Simulation summary

We ran hybrid DFT (HSE06) on GaAlSb2 (space group I-42d) and found that its theoretical widest gap near the Fermi level is 1.381 eV and its theoretical gap between filled and empty levels is 1.381 eV.
When Sr4As2Te (space group I41/amd) is calculated with DFT (LDA), the theoretical widest gap near the Fermi level is 1.093 eV and the theoretical gap between filled and empty levels is 1.093 eV.